hexafluoroacetylacetone (enol) adsorbed on amorphous SiO2 with 2.1 OSiMe3 and 2.1 OH per nm², coverage 0.69 per nm², intact | r2SCAN+rVV10 (remark: one small patch, and a learned potential made the glass; the surface is metastable, as it has a lower form) | closest nonbonded contact between adsorbate H and surface O 2.19 Å | maximum adsorption-induced O–H bond length change -0.012 Å
CuAu-ordered Ga0.5Al0.5As in P-4m2, tetragonal, Cr_Ga, ordered alloy | r2SCAN with HSE06 band edges (remark: less sure for a partly filled d or f shell; a charge may not be stable; this method missed its lab check) | E(-/2-) - E_VBM 1.73 eV | E_CBM - E(-/2-) 0.12 eV
amorphous Si3N4 with 4.3 NH2 and 4.3 NH per nm², inhibitor layer of CF3C2H4SH (bound by CF3C2H4SH + NH2* → C3H4SF3* + NH3), 1.16 nm² cell | optB88-vdW//r2SCAN+rVV10 (remark: r2SCAN+rVV10 missed its lab check on layers' densities and losses; one patch of a glass that a learned potential made; the slab has a lower form; this layer may not form) | number of molecules per unit area at saturation (until sites run out or further molecules gain over 0.6 eV less than the first) 3.4 molecules per nm²
clean ruthenium (0001) surface, HfI4 adsorbed on a full inhibitor layer of pyridine (bound by pyridine → pyridine*; 2.5 per nm²), at a gas pressure of 10 Pa, in a 1.57 nm² simulation cell | transition-state theory on r2SCAN+rVV10 (remark: not checked against measurements; with estimated vibrations) | log10 of the equilibrium fractional coverage by the intact molecule at 250 °C, ignoring reactions -8.0
a-InGaZnO4 obtained at a quenching rate of 3 K ps⁻¹, Ga atom (bonded to 4 O at 1.81 to 1.92 Å) (the lower in coupling of 2 such), defect-free, melt-quenched sample 2 | LAK on r2SCAN geometries (remark: such values missed their lab check; a learned potential made the glass) | ⁷¹Ga quadrupolar coupling constant C_Q -16.5 MHz
dissociation of adsorbed IrI2 into adsorbed IrI and an adsorbed I atom on Si-terminated IrSi(011) (axes b < a < c) | RPBE//rev-vdW-DF2 | intrinsic activation energy of the surface step, from the adsorbed reactant 0.20 eV
non-crystalline Al2O3 carrying 7.2 OH per nm² of surface, C atom (bonded to 3 H and C; 0.6 Å above the adsorbate-free surface's top heavy atom) of intact adsorbed acetylacetone (enol), surface concentration Γ = 0.90 nm⁻² | r2SCAN ΔSCF on r2SCAN+rVV10 geometries (remark: not checked against measurements; one small patch, and a learned potential made the glass; the surface is metastable, as it has a lower form) | C 1s BE shift from Hacac vapor (reference atom: C bonded to 3 H and C, heavy-neighbor distance 1.49 Å) -0.83 eV | initial-state part of the C 1s shift (relative to C bonded to 3 H and C in gaseous Hacac, 1.49 Å from its heavy neighbour) 0.17 eV | final-state (screening) part of the C 1s shift (relative to C bonded to 3 H and C in gaseous Hacac, 1.49 Å from its heavy neighbour) -1.00 eV
Mo(110)-(2×1) with 0.5 ML of O in threefold hollow sites, surface O atom (bonded to 3 Mo, and to Mo of the adsorbate; 0.1 Å above the adsorbate-free surface's top heavy atom; one of 2 alike) beside reacted MoCl5 (split into Cl4Mo (on Mo and O) and Cl (on Mo)), surface concentration Γ = 0.89 nm⁻² | r2SCAN on r2SCAN+rVV10 geometries (remark: other products may be lower) | O Bader charge (ground state) -1.17 e | atoms-in-molecules (AIM) charge on O with the core vacancy present and its charge counted -0.79 e | highest minus lowest initial-state O 1s core-level shift (CLS) among like atoms 0.08 eV
gas-phase dissociative electron attachment e⁻ + AsMe2(SMe) → AsMe2 + SMe⁻ | r2SCAN-D4//ωB97X-D3(BJ) (remark: not checked against measurements) | 0 K thermochemical limit for the reaction 0.82 eV
gaseous ZrCl(OEt), name: chloro(ethoxo)zirconium | ωB97M-V//ωB97X-D3(BJ) | Zr 5s AO contribution to the excess-electron MO (optimized anion) 67 % | Zr 4d AO contribution to the excess-electron MO (optimized anion) 28 % | portion of the geometry-optimised anion's extra-electron orbital falling outside the shells occupied in the free atoms 5 % | excess-electron orbital RMS radius (optimised anion) 2.4 Å
Rh in Fm-3m, Ar on Rh's site | LAK + defect scattering theory | dilute-limit defect resistivity per at.% 3.87 μΩ cm per at.%
rutile O2Ti, Al_Ti–V_O center, charge +2, spin 1/2, about C1 symmetry, nucleus: Ti with 6 O at 1.86 to 2.08 Å, 4.31 Å from the atom with the most spin | r2SCAN on HSE06 geometries | ⁴⁷Ti quadrupolar coupling constant -14.6 MHz | atomic spin population (Voronoi partitioning) 0.001 electrons
Si(100)-p(2×2) (clean, buckled dimers), surface Si atom (bonded to 3 Si, and to S of the adsorbate; 0.5 Å below the adsorbate-free surface's top heavy atom; one of 2 alike) beside adsorbed atomic S, surface concentration Γ = 0.85 nm⁻² | r2SCAN+rVV10 | d_min(Si–Si) 2.31 Å | length of the longest silicon–silicon bond 2.35 Å | Si–S bond length to the adsorbate 2.19 Å
amorphous InGaZnO_x (In/Ga/Zn molar ratio 2/3/1), Ga atom (bonded to 5 O at 1.86 to 2.04 Å), defect-free, melt-quenched sample 2 | DFT (r2SCAN) (remark: such values missed their lab check; a learned potential made the glass) | ⁷¹Ga quadrupolar coupling constant C_Q 15.3 MHz | asymmetry parameter of the nuclear quadrupole interaction 0.38
thermal ALD of RhAl on Al/Rh-terminated RhAl(110) from RhH(PF3)4, then AlH3(N(CH3)3), doses: 10 Pa for 2 s then 100 Pa for 10 s, with 5 s purges | a mean-field microkinetic model on RPBE//rev-vdW-DF2 (worse than guessing on published processes) (remark: this model missed its lab check; growth from the precursor alone may be false; saturation is unsure, as dense layers rebuild the surface; the cycles deposit an excess of the co-reactant's metal, with solid C favoured; the co-reactant alone keeps depositing its own metal) | net number of Al atoms deposited per unit area per cycle at 100 °C 26 atoms/nm² | net number of Rh atoms deposited per unit area per cycle at 100 °C 0.00 atoms/nm² | net number of Al atoms deposited per unit area per cycle at 400 °C 1.1e+07 atoms/nm² | net number of Rh atoms deposited per unit area per cycle at 400 °C 0.00 atoms/nm²
monoclinic Ga2O3, manganese hopping between interstitial positions, path: the lowest for long-range travel along one line, charge +3 | DFT (r2SCAN) (remark: a rival form or path lies close; the supercell may bias an open shell's anisotropy; not checked against measurements) | biaxial strain sensitivity of the activation energy for migration, (001) plane, tension positive -10 meV/% | dE_m/dε (uniaxial stress ∥ [100], tensile ε > 0) 13 meV/%